Relaxed structures from a DFT study of interstitial F at the (112)[1-10] symmetric tilt grain boundary in C11b MoSi2

They can include metastable forms and reference structures, such as a clean host or a free molecule. Learned potentials proposed many of the starting structures, and made any amorphous part.

A slab (FMo56Si112), relaxed in r2SCAN with the first 20 atoms held:
169
Lattice="9.056 0 0 4.528 9.0347 0 0 0 40.27" pbc="T T F"
Si 5.659 2.78 17.809
Si 10.187 2.78 17.809
Si 5.659 7.297 17.809
Si 10.187 7.297 17.809
Si 3.395 4.061 18.023
Si 7.923 4.061 18.023
Si 7.923 8.578 18.023
Si 12.451 8.578 18.023
Mo 1.131 0.563 19.155
Mo 5.659 0.563 19.155
Mo 5.659 5.081 19.155
Mo 10.187 5.081 19.155
Si 3.395 4.065 20.284
Si 7.923 4.065 20.284
Si 7.923 8.582 20.284
Si 12.451 8.582 20.284
Si 5.659 2.782 20.499
Si 10.187 2.782 20.499
Si 5.659 7.3 20.499
Si 10.187 7.3 20.499
F 3.395 0.941 5.291
Si 3.394 2.035 6.494
Si 7.922 2.153 6.489
Si 3.394 6.634 6.512
Si 7.922 6.633 6.514
Mo 5.647 2.832 7.307
Mo 10.198 2.832 7.307
Mo 5.658 7.317 7.293
Mo 10.186 7.317 7.293
Si 3.394 3.994 7.912
Si 7.923 4.001 7.923
Si 12.45 8.505 7.926
Si 7.922 8.474 7.958
Si 1.125 0.597 8.409
Si 5.664 0.597 8.409
Si 5.648 5.112 8.432
Si 10.197 5.112 8.432
Mo 3.395 1.719 9.171
Mo 7.923 1.732 9.185
Mo 7.922 6.24 9.202
Mo 3.395 6.255 9.202
Si 5.653 2.848 9.805
Si 10.192 2.848 9.804
Si 5.658 7.362 9.805
Si 10.187 7.362 9.805
Si 3.394 4 10.461
Si 7.922 3.99 10.47
Si 7.923 8.504 10.478
Si 12.451 8.512 10.468
Mo 1.132 0.602 11.125
Mo 5.657 0.602 11.125
Mo 5.659 5.118 11.138
Mo 10.186 5.118 11.138
Si 3.394 1.725 11.755
Si 7.922 1.725 11.759
Si 3.394 6.242 11.767
Si 7.922 6.239 11.768
Si 5.658 2.867 12.447
Si 10.187 2.867 12.447
Si 5.658 7.385 12.449
Si 10.187 7.385 12.449
Mo 3.394 3.995 13.072
Mo 7.922 3.994 13.076
Mo 7.923 8.515 13.074
Mo 12.451 8.515 13.074
Si 1.13 0.598 13.727
Si 5.659 0.598 13.727
Si 5.659 5.115 13.731
Si 10.186 5.115 13.731
Si 3.395 1.743 14.411
Si 7.923 1.743 14.412
Si 3.395 6.261 14.412
Si 7.923 6.261 14.413
Mo 5.658 2.866 15.065
Mo 10.187 2.866 15.065
Mo 5.659 7.384 15.066
Mo 10.187 7.384 15.066
Si 3.395 4.001 15.597
Si 7.923 4.001 15.598
Si 7.923 8.519 15.598
Si 12.451 8.518 15.598
Si 1.131 0.605 16.402
Si 5.659 0.605 16.402
Si 5.659 5.122 16.402
Si 10.187 5.122 16.402
Mo 3.395 1.738 16.955
Mo 7.923 1.738 16.956
Mo 3.395 6.256 16.956
Mo 7.923 6.255 16.956
Mo 3.395 1.741 21.355
Mo 7.923 1.741 21.355
Mo 3.395 6.258 21.355
Mo 7.923 6.258 21.355
Si 1.131 0.607 21.903
Si 5.659 0.607 21.903
Si 5.659 5.124 21.902
Si 10.187 5.124 21.902
Si 3.395 4.004 22.71
Si 7.923 4.004 22.71
Si 7.923 8.521 22.71
Si 12.451 8.521 22.71
Mo 5.659 2.869 23.245
Mo 10.187 2.869 23.245
Mo 5.659 7.386 23.245
Mo 10.187 7.386 23.245
Si 3.395 1.748 23.897
Si 7.923 1.748 23.897
Si 3.395 6.266 23.897
Si 7.923 6.266 23.897
Si 1.131 0.6 24.573
Si 5.659 0.6 24.573
Si 5.659 5.117 24.573
Si 10.187 5.117 24.573
Mo 3.395 4.001 25.239
Mo 7.923 4.001 25.239
Mo 7.923 8.519 25.239
Mo 12.451 8.519 25.239
Si 5.659 2.878 25.86
Si 10.186 2.878 25.86
Si 5.659 7.396 25.86
Si 10.187 7.396 25.86
Si 3.394 1.731 26.546
Si 7.923 1.731 26.546
Si 3.395 6.248 26.546
Si 7.923 6.248 26.546
Mo 1.131 0.611 27.176
Mo 5.659 0.611 27.176
Mo 5.659 5.128 27.176
Mo 10.187 5.128 27.176
Si 3.395 4.003 27.838
Si 7.923 4.003 27.838
Si 7.923 8.521 27.838
Si 12.451 8.521 27.838
Si 5.659 2.856 28.502
Si 10.187 2.856 28.502
Si 5.659 7.373 28.502
Si 10.187 7.373 28.502
Mo 3.395 1.734 29.139
Mo 7.923 1.734 29.139
Mo 3.395 6.252 29.139
Mo 7.923 6.252 29.139
Si 1.131 0.608 29.79
Si 5.659 0.608 29.79
Si 5.659 5.126 29.79
Si 10.187 5.126 29.79
Si 3.395 3.98 30.468
Si 7.923 3.98 30.468
Si 7.923 8.498 30.468
Si 12.451 8.498 30.468
Mo 5.659 2.865 31.075
Mo 10.187 2.865 31.075
Mo 5.659 7.383 31.075
Mo 10.187 7.383 31.075
Si 3.395 1.732 31.846
Si 7.923 1.732 31.846
Si 3.395 6.25 31.846
Si 7.923 6.25 31.846
Si 1.131 0.609 32.333
Si 5.659 0.609 32.333
Si 5.659 5.126 32.333
Si 10.187 5.126 32.333
Mo 3.395 3.944 32.977
Mo 7.923 3.944 32.977
Mo 7.923 8.461 32.977
Mo 12.451 8.461 32.977
Si 5.659 3.275 33.77
Si 10.186 3.275 33.77
Si 5.658 7.793 33.77
Si 10.186 7.793 33.77

A slab (FMo56Si112), relaxed in r2SCAN with the first 20 atoms held:
169
Lattice="9.056 0 0 4.528 9.0347 0 0 0 40.27" pbc="T T F"
Si 5.659 2.78 17.809
Si 10.187 2.78 17.809
Si 5.659 7.297 17.809
Si 10.187 7.297 17.809
Si 3.395 4.061 18.023
Si 7.923 4.061 18.023
Si 7.923 8.578 18.023
Si 12.451 8.578 18.023
Mo 1.131 0.563 19.155
Mo 5.659 0.563 19.155
Mo 5.659 5.081 19.155
Mo 10.187 5.081 19.155
Si 3.395 4.065 20.284
Si 7.923 4.065 20.284
Si 7.923 8.582 20.284
Si 12.451 8.582 20.284
Si 5.659 2.782 20.499
Si 10.187 2.782 20.499
Si 5.659 7.3 20.499
Si 10.187 7.3 20.499
Si 3.395 2.139 6.498
Si 7.923 2.139 6.498
Si 3.395 6.656 6.498
Si 7.923 6.656 6.498
Mo 5.659 2.809 7.291
Mo 10.187 2.809 7.291
Mo 5.659 7.327 7.291
Mo 10.187 7.327 7.291
Si 3.396 3.993 7.93
Si 7.923 3.993 7.93
Si 7.923 8.511 7.93
Si 12.451 8.511 7.93
Si 1.131 0.597 8.424
Si 5.659 0.597 8.424
Si 5.659 5.115 8.424
Si 10.187 5.115 8.424
Mo 3.395 1.732 9.19
Mo 7.923 1.732 9.19
Mo 3.395 6.249 9.19
Mo 7.923 6.249 9.19
Si 5.659 2.846 9.804
Si 10.187 2.846 9.804
Si 5.659 7.363 9.804
Si 10.187 7.363 9.804
Si 3.395 3.993 10.47
Si 7.923 3.993 10.47
Si 7.923 8.511 10.47
Si 12.451 8.511 10.47
Mo 1.131 0.601 11.131
Mo 5.659 0.601 11.131
Mo 5.659 5.118 11.131
Mo 10.187 5.118 11.131
Si 3.395 1.725 11.763
Si 7.923 1.725 11.763
Si 3.395 6.242 11.763
Si 7.923 6.242 11.763
Si 5.659 2.868 12.448
Si 10.187 2.868 12.448
Si 5.659 7.385 12.448
Si 10.187 7.385 12.448
Mo 3.395 3.997 13.073
Mo 7.923 3.997 13.073
Mo 7.923 8.514 13.073
Mo 12.451 8.514 13.073
Si 1.131 0.598 13.729
Si 5.659 0.598 13.729
Si 5.659 5.115 13.729
Si 10.187 5.115 13.729
Si 3.395 1.743 14.412
Si 7.923 1.743 14.412
Si 3.395 6.26 14.412
Si 7.923 6.26 14.412
Mo 5.659 2.866 15.064
Mo 10.187 2.866 15.064
Mo 5.659 7.384 15.064
Mo 10.187 7.384 15.064
Si 3.395 4.001 15.598
Si 7.923 4.001 15.598
Si 7.923 8.519 15.598
Si 12.451 8.519 15.598
Si 1.131 0.605 16.402
Si 5.659 0.605 16.402
Si 5.659 5.122 16.402
Si 10.187 5.122 16.402
Mo 3.395 1.738 16.955
Mo 7.923 1.738 16.955
Mo 3.395 6.256 16.955
Mo 7.923 6.256 16.955
Mo 3.395 1.741 21.355
Mo 7.923 1.741 21.355
Mo 3.395 6.259 21.355
Mo 7.923 6.259 21.355
Si 1.131 0.607 21.903
Si 5.659 0.607 21.903
Si 5.659 5.124 21.903
Si 10.187 5.124 21.903
Si 3.395 4.004 22.71
Si 7.922 4.004 22.71
Si 7.923 8.521 22.71
Si 12.45 8.521 22.709
Mo 5.658 2.869 23.245
Mo 10.186 2.869 23.246
Mo 5.658 7.386 23.247
Mo 10.186 7.386 23.245
Si 3.394 1.747 23.897
Si 7.923 1.748 23.896
Si 3.394 6.265 23.896
Si 7.922 6.265 23.898
Si 1.13 0.6 24.573
Si 5.658 0.6 24.573
Si 5.658 5.118 24.574
Si 10.186 5.118 24.574
Mo 3.394 4.001 25.239
Mo 7.922 4.002 25.239
Mo 7.921 8.518 25.24
Mo 12.45 8.518 25.238
Si 5.658 2.878 25.859
Si 10.186 2.878 25.861
Si 5.658 7.395 25.864
Si 10.185 7.395 25.861
Si 3.393 1.731 26.546
Si 7.921 1.732 26.544
Si 3.394 6.246 26.541
Si 7.922 6.248 26.549
Mo 1.129 0.608 27.175
Mo 5.657 0.608 27.172
Mo 5.659 5.13 27.18
Mo 10.187 5.129 27.177
Si 3.395 4.003 27.843
Si 7.921 4.005 27.842
Si 7.921 8.522 27.842
Si 12.448 8.52 27.836
Si 5.659 2.847 28.492
Si 10.188 2.858 28.505
Si 5.659 7.373 28.515
Si 10.184 7.375 28.504
Mo 3.392 1.73 29.13
Mo 7.926 1.731 29.126
Mo 3.394 6.251 29.14
Mo 7.921 6.253 29.149
Si 1.133 0.609 29.782
Si 5.656 0.623 29.797
Si 5.653 5.129 29.802
Si 10.185 5.127 29.796
Si 3.4 3.973 30.479
Si 7.921 3.983 30.47
Si 7.92 8.501 30.477
Si 12.446 8.503 30.459
Mo 5.666 2.873 31.053
Mo 10.182 2.871 31.07
Mo 5.656 7.37 31.098
Mo 10.186 7.387 31.081
Si 7.926 1.726 31.82
Si 3.404 6.245 31.78
Si 3.381 1.749 31.851
Si 7.91 6.241 31.872
Si 1.127 0.633 32.295
Si 10.207 5.135 32.35
Si 5.643 0.609 32.371
Si 5.721 5.131 32.492
Mo 3.432 3.949 32.988
Mo 7.942 3.904 32.982
Mo 7.912 8.477 32.98
Mo 12.448 8.488 32.954
Si 5.726 2.806 33.608
Si 10.188 7.731 33.749
Si 10.246 3.288 33.773
Si 5.646 7.949 33.843
F 5.008 5.354 34.105

A slab (FMo56Si112), relaxed in r2SCAN with the first 20 atoms held:
169
Lattice="9.056 0 0 4.528 9.0347 0 0 0 40.27" pbc="T T F"
Si 5.659 2.78 17.809
Si 10.187 2.78 17.809
Si 5.659 7.297 17.809
Si 10.187 7.297 17.809
Si 3.395 4.061 18.023
Si 7.923 4.061 18.023
Si 7.923 8.578 18.023
Si 12.451 8.578 18.023
Mo 1.131 0.563 19.155
Mo 5.659 0.563 19.155
Mo 5.659 5.081 19.155
Mo 10.187 5.081 19.155
Si 3.395 4.065 20.284
Si 7.923 4.065 20.284
Si 7.923 8.582 20.284
Si 12.451 8.582 20.284
Si 5.659 2.782 20.499
Si 10.187 2.782 20.499
Si 5.659 7.3 20.499
Si 10.187 7.3 20.499
Si 3.394 2.139 6.498
Si 7.923 2.139 6.498
Si 3.395 6.656 6.498
Si 7.923 6.656 6.498
Mo 5.659 2.809 7.292
Mo 10.187 2.809 7.292
Mo 5.659 7.326 7.292
Mo 10.187 7.326 7.292
Si 3.395 3.993 7.931
Si 7.923 3.993 7.931
Si 7.923 8.511 7.931
Si 12.451 8.511 7.931
Si 1.131 0.597 8.425
Si 5.659 0.597 8.425
Si 5.659 5.115 8.425
Si 10.187 5.115 8.425
Mo 3.395 1.732 9.191
Mo 7.923 1.732 9.191
Mo 3.395 6.249 9.191
Mo 7.923 6.249 9.191
Si 5.659 2.846 9.805
Si 10.187 2.846 9.805
Si 5.659 7.363 9.805
Si 10.187 7.363 9.805
Si 3.395 3.993 10.47
Si 7.923 3.993 10.47
Si 7.923 8.511 10.47
Si 12.451 8.511 10.47
Mo 1.131 0.601 11.131
Mo 5.659 0.601 11.131
Mo 5.659 5.118 11.131
Mo 10.187 5.118 11.131
Si 3.395 1.725 11.763
Si 7.923 1.725 11.763
Si 3.395 6.242 11.763
Si 7.923 6.242 11.763
Si 5.659 2.868 12.448
Si 10.187 2.868 12.448
Si 5.659 7.385 12.448
Si 10.187 7.385 12.448
Mo 3.395 3.997 13.073
Mo 7.923 3.997 13.073
Mo 7.923 8.514 13.073
Mo 12.451 8.514 13.073
Si 1.131 0.598 13.729
Si 5.659 0.598 13.729
Si 5.659 5.115 13.729
Si 10.187 5.115 13.729
Si 3.395 1.743 14.412
Si 7.923 1.743 14.412
Si 3.395 6.26 14.412
Si 7.923 6.26 14.412
Mo 5.659 2.866 15.064
Mo 10.187 2.866 15.064
Mo 5.659 7.384 15.064
Mo 10.187 7.384 15.064
Si 3.395 4.001 15.598
Si 7.923 4.001 15.598
Si 7.923 8.519 15.598
Si 12.451 8.519 15.598
Si 1.131 0.605 16.402
Si 5.659 0.605 16.402
Si 5.659 5.122 16.402
Si 10.187 5.122 16.402
Mo 3.395 1.738 16.955
Mo 7.923 1.738 16.955
Mo 3.395 6.256 16.955
Mo 7.923 6.256 16.955
Mo 3.395 1.741 21.354
Mo 7.923 1.741 21.354
Mo 3.395 6.259 21.355
Mo 7.923 6.259 21.355
Si 1.131 0.607 21.903
Si 5.659 0.607 21.903
Si 5.659 5.124 21.903
Si 10.187 5.124 21.903
Si 3.395 4.004 22.71
Si 7.923 4.004 22.71
Si 7.923 8.521 22.71
Si 12.451 8.521 22.71
Mo 5.658 2.869 23.244
Mo 10.186 2.869 23.244
Mo 5.659 7.386 23.245
Mo 10.186 7.386 23.245
Si 3.394 1.749 23.896
Si 7.923 1.749 23.896
Si 3.394 6.266 23.897
Si 7.922 6.266 23.897
Si 1.13 0.6 24.574
Si 5.658 0.6 24.573
Si 5.658 5.118 24.573
Si 10.186 5.118 24.573
Mo 3.394 4.002 25.238
Mo 7.922 4.002 25.238
Mo 7.922 8.519 25.239
Mo 12.451 8.519 25.239
Si 5.658 2.879 25.859
Si 10.186 2.879 25.86
Si 5.658 7.396 25.861
Si 10.186 7.396 25.861
Si 3.394 1.731 26.544
Si 7.922 1.731 26.544
Si 3.394 6.249 26.547
Si 7.922 6.249 26.547
Mo 1.13 0.61 27.177
Mo 5.658 0.609 27.173
Mo 5.658 5.13 27.176
Mo 10.186 5.13 27.176
Si 3.394 4.004 27.838
Si 7.923 4.004 27.838
Si 7.922 8.521 27.84
Si 12.45 8.521 27.84
Si 5.658 2.853 28.497
Si 10.186 2.857 28.498
Si 5.658 7.375 28.51
Si 10.186 7.374 28.506
Mo 3.395 1.735 29.132
Mo 7.922 1.735 29.132
Mo 3.396 6.254 29.145
Mo 7.921 6.254 29.145
Si 1.13 0.616 29.8
Si 5.658 0.606 29.791
Si 5.658 5.12 29.783
Si 10.186 5.128 29.793
Si 3.394 3.98 30.467
Si 7.923 3.979 30.466
Si 7.917 8.501 30.468
Si 12.456 8.5 30.468
Mo 5.658 2.857 31.063
Mo 10.186 2.872 31.064
Mo 5.658 7.371 31.094
Mo 10.186 7.384 31.081
Si 3.383 1.731 31.839
Si 7.933 1.731 31.839
Si 3.389 6.25 31.862
Si 7.928 6.25 31.861
Si 5.658 0.618 32.342
Si 5.658 5.091 32.306
Si 10.186 5.122 32.338
Si 1.13 0.611 32.352
Mo 3.394 3.936 32.976
Mo 7.922 3.936 32.976
Mo 7.91 8.485 32.963
Mo 12.462 8.485 32.963
Si 5.658 3.251 33.752
Si 10.186 3.254 33.756
Si 5.657 7.689 33.774
Si 10.186 7.807 33.779
F 5.66 6.592 34.975

A slab (FMo56Si112), relaxed in r2SCAN with the first 20 atoms held:
169
Lattice="9.056 0 0 4.528 9.0347 0 0 0 40.27" pbc="T T F"
Si 5.659 2.78 17.809
Si 10.187 2.78 17.809
Si 5.659 7.297 17.809
Si 10.187 7.297 17.809
Si 3.395 4.061 18.023
Si 7.923 4.061 18.023
Si 7.923 8.578 18.023
Si 12.451 8.578 18.023
Mo 1.131 0.563 19.155
Mo 5.659 0.563 19.155
Mo 5.659 5.081 19.155
Mo 10.187 5.081 19.155
Si 3.395 4.065 20.284
Si 7.923 4.065 20.284
Si 7.923 8.582 20.284
Si 12.451 8.582 20.284
Si 5.659 2.782 20.499
Si 10.187 2.782 20.499
Si 5.659 7.3 20.499
Si 10.187 7.3 20.499
F 8.898 6.369 5.695
Si 7.946 1.991 6.543
Si 3.387 6.672 6.494
Si 3.413 2.002 6.564
Si 7.501 6.021 6.616
Mo 5.659 2.791 7.295
Mo 10.21 2.781 7.299
Mo 10.181 7.321 7.288
Mo 5.623 7.364 7.3
Si 7.951 3.994 7.819
Si 7.904 8.476 7.834
Si 3.396 3.965 7.911
Si 12.395 8.52 7.939
Si 5.612 0.584 8.428
Si 5.618 5.112 8.437
Si 1.155 0.601 8.459
Si 10.223 5.1 8.461
Mo 3.39 1.729 9.21
Mo 7.917 1.737 9.188
Mo 3.387 6.253 9.188
Mo 7.921 6.255 9.176
Si 5.661 2.84 9.803
Si 10.18 2.842 9.812
Si 5.655 7.365 9.812
Si 10.181 7.366 9.809
Si 7.917 4.005 10.444
Si 7.915 8.515 10.445
Si 3.394 3.99 10.468
Si 12.449 8.518 10.471
Mo 1.125 0.6 11.142
Mo 5.656 0.597 11.136
Mo 5.657 5.118 11.127
Mo 10.183 5.117 11.128
Si 3.394 1.722 11.771
Si 7.917 1.726 11.767
Si 3.391 6.242 11.76
Si 7.92 6.237 11.765
Si 5.657 2.869 12.447
Si 5.657 7.384 12.45
Si 10.183 7.386 12.448
Si 10.183 2.869 12.451
Mo 3.392 3.998 13.074
Mo 7.92 3.997 13.072
Mo 7.92 8.513 13.072
Mo 12.448 8.513 13.075
Si 1.128 0.597 13.734
Si 5.656 0.598 13.731
Si 5.656 5.114 13.728
Si 10.185 5.114 13.731
Si 3.393 1.743 14.413
Si 7.921 1.744 14.412
Si 3.393 6.26 14.411
Si 7.921 6.26 14.411
Mo 5.657 2.866 15.065
Mo 10.185 2.866 15.066
Mo 5.657 7.383 15.065
Mo 10.185 7.384 15.064
Si 3.393 4.002 15.598
Si 7.921 4.002 15.597
Si 7.921 8.518 15.597
Si 12.449 8.519 15.599
Si 1.13 0.604 16.403
Si 5.657 0.605 16.402
Si 5.658 5.121 16.402
Si 10.185 5.122 16.403
Mo 3.394 1.739 16.956
Mo 7.922 1.739 16.956
Mo 3.394 6.256 16.955
Mo 7.922 6.256 16.955
Mo 3.395 1.741 21.355
Mo 7.923 1.741 21.355
Mo 3.395 6.258 21.355
Mo 7.923 6.258 21.355
Si 1.131 0.607 21.903
Si 5.659 0.607 21.903
Si 5.659 5.124 21.903
Si 10.187 5.124 21.903
Si 3.395 4.004 22.71
Si 7.923 4.004 22.71
Si 7.923 8.521 22.71
Si 12.451 8.521 22.71
Mo 5.659 2.869 23.245
Mo 10.187 2.869 23.245
Mo 5.659 7.386 23.245
Mo 10.187 7.386 23.245
Si 3.395 1.749 23.897
Si 7.923 1.749 23.897
Si 3.395 6.266 23.897
Si 7.923 6.266 23.897
Si 1.131 0.601 24.573
Si 5.659 0.601 24.573
Si 5.659 5.118 24.573
Si 10.187 5.118 24.573
Mo 3.395 4.002 25.239
Mo 7.923 4.002 25.239
Mo 7.923 8.519 25.239
Mo 12.451 8.519 25.239
Si 5.659 2.879 25.86
Si 10.186 2.879 25.86
Si 5.659 7.396 25.86
Si 10.187 7.396 25.86
Si 3.394 1.731 26.546
Si 7.923 1.731 26.546
Si 3.395 6.249 26.546
Si 7.923 6.249 26.546
Mo 1.131 0.612 27.176
Mo 5.659 0.612 27.176
Mo 5.659 5.129 27.176
Mo 10.187 5.129 27.176
Si 3.395 4.004 27.838
Si 7.923 4.004 27.838
Si 7.923 8.521 27.838
Si 12.451 8.521 27.838
Si 5.659 2.857 28.502
Si 10.187 2.857 28.502
Si 5.659 7.374 28.502
Si 10.187 7.374 28.502
Mo 3.395 1.735 29.139
Mo 7.923 1.735 29.139
Mo 3.395 6.252 29.139
Mo 7.923 6.252 29.139
Si 1.131 0.609 29.79
Si 5.659 0.609 29.79
Si 5.659 5.126 29.79
Si 10.187 5.126 29.79
Si 3.395 3.981 30.467
Si 7.923 3.981 30.467
Si 7.923 8.498 30.467
Si 12.451 8.498 30.467
Mo 5.659 2.866 31.075
Mo 10.187 2.866 31.075
Mo 5.659 7.383 31.075
Mo 10.187 7.383 31.075
Si 3.395 1.733 31.846
Si 7.923 1.733 31.846
Si 3.395 6.25 31.846
Si 7.923 6.25 31.846
Si 1.131 0.61 32.333
Si 5.659 0.61 32.333
Si 5.659 5.127 32.333
Si 10.187 5.127 32.333
Mo 3.395 3.945 32.977
Mo 7.923 3.945 32.977
Mo 7.923 8.462 32.977
Mo 12.451 8.462 32.977
Si 5.659 3.276 33.77
Si 10.187 3.276 33.77
Si 5.658 7.793 33.77
Si 10.186 7.793 33.77

A slab (FMo56Si112), relaxed in r2SCAN with the first 20 atoms held:
169
Lattice="9.056 0 0 4.528 9.0347 0 0 0 40.27" pbc="T T F"
Si 5.659 2.78 17.809
Si 10.187 2.78 17.809
Si 5.659 7.297 17.809
Si 10.187 7.297 17.809
Si 3.395 4.061 18.023
Si 7.923 4.061 18.023
Si 7.923 8.578 18.023
Si 12.451 8.578 18.023
Mo 1.131 0.563 19.155
Mo 5.659 0.563 19.155
Mo 5.659 5.081 19.155
Mo 10.187 5.081 19.155
Si 3.395 4.065 20.284
Si 7.923 4.065 20.284
Si 7.923 8.582 20.284
Si 12.451 8.582 20.284
Si 5.659 2.782 20.499
Si 10.187 2.782 20.499
Si 5.659 7.3 20.499
Si 10.187 7.3 20.499
Si 3.395 2.139 6.498
Si 7.923 2.139 6.498
Si 3.395 6.657 6.498
Si 7.923 6.657 6.498
Mo 5.659 2.809 7.292
Mo 10.187 2.809 7.292
Mo 5.659 7.327 7.292
Mo 10.187 7.327 7.292
Si 3.395 3.993 7.931
Si 7.923 3.993 7.931
Si 7.923 8.511 7.931
Si 12.451 8.511 7.931
Si 1.131 0.598 8.425
Si 5.659 0.598 8.425
Si 5.659 5.115 8.425
Si 10.187 5.115 8.425
Mo 3.395 1.732 9.191
Mo 7.923 1.732 9.191
Mo 3.395 6.249 9.191
Mo 7.923 6.249 9.191
Si 5.659 2.846 9.805
Si 10.187 2.846 9.805
Si 5.659 7.364 9.805
Si 10.187 7.364 9.805
Si 3.395 3.993 10.471
Si 7.923 3.993 10.471
Si 7.923 8.511 10.471
Si 12.451 8.511 10.471
Mo 1.131 0.601 11.131
Mo 5.659 0.601 11.131
Mo 5.659 5.118 11.131
Mo 10.187 5.118 11.131
Si 3.395 1.725 11.763
Si 7.923 1.725 11.763
Si 3.395 6.242 11.763
Si 7.923 6.242 11.763
Si 5.659 2.868 12.448
Si 10.187 2.868 12.448
Si 5.659 7.385 12.448
Si 10.187 7.385 12.448
Mo 3.395 3.997 13.073
Mo 7.923 3.997 13.073
Mo 7.923 8.514 13.073
Mo 12.451 8.514 13.073
Si 1.131 0.598 13.729
Si 5.659 0.598 13.729
Si 5.659 5.115 13.729
Si 10.187 5.115 13.729
Si 3.395 1.743 14.412
Si 7.923 1.743 14.412
Si 3.395 6.26 14.412
Si 7.923 6.26 14.412
Mo 5.659 2.867 15.064
Mo 10.187 2.867 15.064
Mo 5.659 7.384 15.064
Mo 10.187 7.384 15.064
Si 3.395 4.001 15.598
Si 7.923 4.001 15.598
Si 7.923 8.519 15.598
Si 12.451 8.519 15.598
Si 1.131 0.605 16.402
Si 5.659 0.605 16.402
Si 5.659 5.122 16.402
Si 10.187 5.122 16.402
Mo 3.395 1.738 16.955
Mo 7.923 1.738 16.955
Mo 3.395 6.256 16.955
Mo 7.923 6.256 16.955
Mo 3.395 1.741 21.355
Mo 7.923 1.741 21.355
Mo 3.395 6.259 21.355
Mo 7.923 6.259 21.355
Si 1.131 0.607 21.904
Si 5.659 0.607 21.903
Si 5.659 5.124 21.903
Si 10.187 5.124 21.903
Si 3.394 4.004 22.71
Si 7.922 4.004 22.709
Si 7.922 8.521 22.709
Si 12.45 8.521 22.71
Mo 5.658 2.869 23.246
Mo 10.186 2.869 23.246
Mo 5.658 7.386 23.245
Mo 10.186 7.386 23.245
Si 3.394 1.748 23.896
Si 7.922 1.748 23.897
Si 3.394 6.266 23.897
Si 7.922 6.265 23.896
Si 1.13 0.601 24.576
Si 5.658 0.601 24.574
Si 5.658 5.118 24.572
Si 10.186 5.118 24.574
Mo 3.394 4.002 25.24
Mo 7.922 4.001 25.238
Mo 7.922 8.519 25.238
Mo 12.45 8.519 25.239
Si 5.658 2.879 25.861
Si 10.186 2.878 25.861
Si 5.658 7.397 25.86
Si 10.186 7.396 25.859
Si 3.394 1.73 26.544
Si 7.922 1.731 26.547
Si 3.393 6.249 26.545
Si 7.921 6.248 26.542
Mo 1.13 0.613 27.177
Mo 5.658 0.613 27.176
Mo 5.657 5.128 27.175
Mo 10.185 5.128 27.178
Si 3.393 4.006 27.84
Si 7.923 4.003 27.837
Si 7.921 8.523 27.836
Si 12.451 8.523 27.84
Si 5.657 2.857 28.506
Si 10.186 2.852 28.501
Si 5.655 7.375 28.499
Si 10.188 7.371 28.494
Mo 3.394 1.734 29.143
Mo 7.924 1.735 29.143
Mo 3.394 6.249 29.135
Mo 7.919 6.252 29.129
Si 1.128 0.621 29.817
Si 5.66 0.606 29.792
Si 5.659 5.135 29.79
Si 10.181 5.132 29.817
Si 3.391 3.985 30.465
Si 7.921 3.983 30.46
Si 7.918 8.495 30.461
Si 12.455 8.492 30.47
Mo 5.654 2.871 31.078
Mo 10.188 2.872 31.091
Mo 5.656 7.389 31.078
Mo 10.185 7.381 31.056
Si 3.434 1.719 31.811
Si 7.884 1.73 31.833
Si 3.35 6.239 31.844
Si 7.951 6.254 31.812
Si 5.606 5.138 32.326
Si 1.162 0.612 32.448
Si 5.662 0.583 32.353
Si 10.172 5.093 32.432
Mo 3.392 3.94 32.981
Mo 7.891 3.983 32.968
Mo 7.95 8.434 32.971
Mo 12.454 8.446 32.975
Si 9.766 2.636 33.654
Si 5.685 7.646 33.726
Si 10.209 7.66 33.706
Si 5.654 3.294 33.775
F 2.107 2.987 34.572
